vitreous Hf2Si2O5N2, reaction Hf-O + H2 → Hf-H + H-O of one molecule with one Hf-O bond, at one 2.11 Å bond picked for a low product, with the attacked Hf bonded to 4 O and 2 N, and the leaving O to 3 Hf at angles of 91° and 122° to the bond, at the transition state
functional: r2SCAN+rVV10
remark: a learned potential made the glass
imaginary wavenumber with the rest of the glass held still: 433 cm-1
distance from the attacked Hf to the leaving O: 3.47 Å
distance from the attacked Hf to the molecule's attacking H: 2.05 Å
distance from the molecule's attacking H to the transferred H: 0.87 Å
distance from the leaving O to the transferred H: 1.48 Å

Cl-substituted hexagonal La2O3(0001), initially bare, with 5.8 O per nm² each swapped for 2 Cl, reaction O(surface) + Cl2(g) → 2 Cl(surface) + 1/2 O2(g), cell area 1.20 nm²
functional: rev-vdW-DF2//r2SCAN+rVV10
remark: not checked against measurements; a rebuilt layer, which a real surface needn't reach
mean reaction energy (from zero up to this coverage): -1.92 eV

amorphous-phase Ga2O3, O atom (bonded to 3 Ga; 3.82 Å from the defect) at interstitial H (charge +1; as a hydroxyl; nearest metals Ga at 2.4 Å, Ga at 2.5 Å, Ga at 3.0 Å, Ga at 3.1 Å and Ga at 3.2 Å)
functional: HSE06 on r2SCAN geometries
remark: such values missed their lab check; a learned potential made the glass
quadrupole coupling C_Q of ¹⁷O: 6.56 MHz

α-quartz silicon dioxide, silicon-site zirconium next to silicon-site zirconium (Zr_Si–Zr_Si), charge +1, spin 1/2, about C1 symmetry, nucleus: Si with 4 O at 1.60 to 1.62 Å, 3.26 Å from the atom with the most spin
functional: r2SCAN on HSE06 geometries
remark: the isotropic part lacks core polarization
isotropic ²⁹Si hyperfine coupling a: 1.95 MHz
axial ²⁹Si hyperfine coupling b (A∥ = a + 2b): -0.44 MHz

intermediate of the gas-phase ligand exchange Ru(MeCp)2 + AlCl3 → Ru(MeCp)Cl + Al(MeCp)Cl2, spin singlet, original and newly formed bonds coexisting
functional: ωB97X-D3(BJ)
Ru-C distance (bond that the reaction breaks): 2.35 Å
Ru-C Mayer bond order (bond that the reaction breaks): 0.81
Al-Cl distance (bond that the reaction breaks): 2.19 Å
Al-Cl Mayer bond order (bond that the reaction breaks): 0.77
Ru-Cl distance (bond that the reaction forms): 2.45 Å
Ru-Cl Mayer bond order (bond that the reaction forms): 0.49

gas-phase protolysis Cu(hfac)(vtms) + CH3OH → Cu(CH3O)(vtms) + Hhfac, Hhfac: hexafluoroacetylacetone (enol), hfac: hexafluoroacetylacetonate, vtms: vinyltrimethylsilane, SiC5H12
functional: ωB97X-D3(BJ)
reaction entropy at 298 K and 1 bar: 30.4 J/(mol K)
zero-point contribution to the reaction enthalpy: 0.2 kJ/mol

Mn diffusion along the Σ19 (331)[1-10] symmetric tilt grain boundary in fcc Cu
functional: PBEsol
remark: the same calculation in r2SCAN missed its lab check
segregation energy from its most stable site in bulk Cu (negative if bound): -0.16 eV

reaction Mo((CH3)3CNH)((CH3)3CN)(NH)* → Mo((CH3)3CNH)((CH3)3CN)N* + H* on Mo/N-terminated β-Mo2N(001)
functional: harmonic transition-state theory on rev-vdW-DF2
remark: this method missed its lab check on barriers
log10 of the forward rate constant in s⁻¹ (200 °C): 5.2
log10 of the forward rate constant in s⁻¹ (300 °C): 6.6
log10 of the forward rate constant in s⁻¹ (400 °C): 7.6
log10 of the backward rate constant in s⁻¹ (300 °C, per site at unit coverages): 4.2